Simulation summary

Within r2SCAN, orthorhombic NbRuPd2 in No. 51 is found to have an EFG tensor eigenvalue Vzz for Nb of -2.47 ×10²¹ V/m², a quadrupole asymmetry parameter for niobium of 0.91, a magnitude of the Nb quadrupole coupling constant of 19.1 MHz, a highest-frequency Nb NQR line of 2.96 MHz, an EFG tensor eigenvalue Vzz for Ru of -4.78 ×10²¹ V/m² and a quadrupole asymmetry parameter for ruthenium of 0.61.

orthorhombic Zr5C4N in No. 71 was studied in r2SCAN, where its EFG tensor eigenvalue Vzz for N equals 0.65 ×10²¹ V/m², its quadrupole asymmetry parameter for nitrogen equals 0.79, its magnitude of the N quadrupole coupling constant equals 0.320 MHz and its highest-frequency N NQR line equals 0.303 MHz.

tetragonal TiFeRhPt in No. 119 was studied in r2SCAN, where its EFG tensor eigenvalue Vzz for Ti equals -1.09 ×10²¹ V/m², its quadrupole asymmetry parameter for titanium equals 0.00, its magnitude of the Ti quadrupole coupling constant equals 6.51 MHz, its highest-frequency Ti NQR line equals 1.40 MHz, its EFG tensor eigenvalue Vzz for Fe equals 5.75 ×10²¹ V/m² and its quadrupole asymmetry parameter for iron equals 0.00.

Within r2SCAN, tetragonal GdRhSi3 in No. 107 is found to have an EFG tensor eigenvalue Vzz for Gd of 4.06 ×10²¹ V/m², a quadrupole asymmetry parameter for gadolinium of 0.00, a magnitude of the Gd quadrupole coupling constant of 125 MHz, a highest-frequency Gd NQR line of 62.3 MHz, an EFG tensor eigenvalue Vzz for Rh of -3.60 ×10²¹ V/m² and a quadrupole asymmetry parameter for rhodium of 0.00.

orthorhombic RbAuPaTe3 in No. 63 was studied in r²SCAN+rVV10, where its EFG tensor eigenvalue Vzz for Rb equals 0.59 ×10²¹ V/m², its quadrupole asymmetry parameter for rubidium equals 0.90, its magnitude of the Rb quadrupole coupling constant equals 1.89 MHz and its highest-frequency Rb NQR line equals 1.07 MHz.

Within r²SCAN+U, tetragonal KBaPuBr6 in No. 102 is found to have an EFG tensor eigenvalue Vzz for K of 0.39 ×10²¹ V/m², a quadrupole asymmetry parameter for potassium of 0.00, a magnitude of the K quadrupole coupling constant of 0.563 MHz, a highest-frequency K NQR line of 0.282 MHz, an EFG tensor eigenvalue Vzz for Ba of 3.05 ×10²¹ V/m² and a quadrupole asymmetry parameter for barium of 0.57.

alpha-Na2MoO4 was studied in r2SCAN, where its EFG tensor eigenvalue Vzz for Na equals 1.01 ×10²¹ V/m², its quadrupole asymmetry parameter for sodium equals 0.00, its magnitude of the Na quadrupole coupling constant equals 2.53 MHz, its highest-frequency Na NQR line equals 1.27 MHz, its EFG tensor eigenvalue Vzz for Mo equals 0.00 ×10²¹ V/m² and its EFG tensor eigenvalue Vzz for O equals 2.55 ×10²¹ V/m².

monoclinic K(O2)F2 in No. 12 was studied in r²SCAN+rVV10, where its EFG tensor eigenvalue Vzz for K equals -1.20 ×10²¹ V/m², its quadrupole asymmetry parameter for potassium equals 0.45, its magnitude of the K quadrupole coupling constant equals 1.74 MHz, its highest-frequency K NQR line equals 0.901 MHz, its EFG tensor eigenvalue Vzz for O equals -13.8 ×10²¹ V/m² and its quadrupole asymmetry parameter for oxygen equals 0.57.